Calculated properties

When yttrium substituting for nickel (Y_Ni) in Al₃Ni₂ (#164) is calculated with RPBE on r2SCAN geometries (remark: not checked against measurements), the dissolution energy of Y with elemental bulk Y and Ni as reference states is 3.06 eV.